Within HSE06, trigonal TaTiSi2C4 in No. 156 (remark: without LO-TO splitting) is found to have a highest zone-center phonon of 851 cm-1.

Within HSE06, orthorhombic Mn4TlAl in No. 65 (remark: without LO-TO splitting) is found to have a highest zone-center phonon of 343 cm-1.

Within vdW-DF3-opt1, rocksaline MgMoN2 (under biaxial strain of +3% in the (10-10) plane) (remark: without LO-TO splitting) is found to have a highest zone-center phonon of 735 cm-1.

Within PET-OMAD-S (machine-learned potential), rhombohedral Sn5C3 in No. 160 (remark: without LO-TO splitting) is found to have a highest zone-center phonon of 1036 cm-1.

tetragonal ordered Sc0.5Al0.5N in No. 123 (under biaxial strain of -0.8% in the (001) plane) was studied in N12 (remark: without LO-TO splitting), where its highest zone-center phonon equals 621 cm-1.

tetragonal ZrGaTl2 in No. 139 was studied in r2SCAN (remark: without LO-TO splitting), where its highest zone-center phonon equals 164 cm-1.

Within LDA, AuAlS2 in P42/m (remark: without LO-TO splitting) is found to have a highest zone-center phonon of 508 cm-1.

Within r2SCAN, rhombohedral ordered Cd0.25Zn0.75Se in No. 160 (at p = 3 GPa) (remark: without LO-TO splitting) is found to have a highest zone-center phonon of 250 cm-1.

trigonal V6Sn2O in No. 164 was studied in MACE-MPA-0 (machine-learned potential) (remark: doubtful: it relaxed to a cell whose proportions differ from the given one's by over 8%; without LO-TO splitting), where its highest zone-center phonon equals 548 cm-1.

rhombohedral YCd2SbO6 in No. 146 (using the YCd2BiO6 cell parameters) was studied in r2SCAN (remark: without LO-TO splitting), where its highest zone-center phonon equals 658 cm-1.

Within PET-MAD-S 1.6 (machine-learned potential), rhombohedral Li5Br4F in No. 166 (remark: without LO-TO splitting) is found to have a highest zone-center phonon of 407 cm-1.

GaAl6Sb7 in R3m was studied in PBEsol (remark: without LO-TO splitting), where its highest zone-center phonon equals 327 cm-1.

monoclinic AuAg2 in No. 12 (under biaxial strain of -0.75% in the (001) plane) was studied in PBEsol (remark: without LO-TO splitting), where its highest zone-center phonon equals 173 cm-1.

tetragonal Rb2KTeH in No. 123 was studied in SevenNet-l3i5 (machine-learned potential) (remark: without LO-TO splitting), where its highest zone-center phonon equals 681 cm-1.

Within Stillinger-Weber (force field), tetragonal ordered Hg0.8Zn0.2S in No. 119 (ε_[100] = -0.5%, uniaxial) (remark: without LO-TO splitting) is found to have a highest zone-center phonon of 431 cm-1.

Within PBEsol, rhombohedral double perovskite Ba2BiTaO6 (under biaxial strain of +2% in the (10-10) plane) (remark: without LO-TO splitting) is found to have a highest zone-center phonon of 745 cm-1.

Within PBEsol, KLaO2 in R-3m (remark: without LO-TO splitting) is found to have a highest zone-center phonon of 413 cm-1.

monoclinic ordered Sn2.5Ge1.5C in No. 8 was studied in r2SCAN (remark: without LO-TO splitting), where its highest zone-center phonon equals 562 cm-1.

Within r2SCAN, rhombohedral Zn2ScAl3O8 in No. 166 (remark: without LO-TO splitting) is found to have a highest zone-center phonon of 732 cm-1.

tetragonal MgB2GeN4 in No. 121 (ε_[100] = +2.4%, uniaxial) was studied in r2SCAN (remark: without LO-TO splitting), where its highest zone-center phonon equals 930 cm-1.

Ba2Au4ZnGaIn2 in C222 (+1% biaxial strain in the (001) plane) was studied in MACE-MPA-0 (machine-learned potential) (remark: without LO-TO splitting), where its highest zone-center phonon equals 133 cm-1.

Within PBEsol, orthorhombic NbRh5 in No. 65 (remark: without LO-TO splitting) is found to have a highest zone-center phonon of 253 cm-1.

Within Stillinger-Weber (force field), CdZn3Se2Te2 in R3m (+1.5% uniaxial strain along [11-20]) (remark: without LO-TO splitting) is found to have a highest zone-center phonon of 308 cm-1.

Within r2SCAN, rhombohedral Pt3Au2 in No. 166 (applied [11-20]–[0001] shear of +3%) (remark: without LO-TO splitting) is found to have a highest zone-center phonon of 167 cm-1.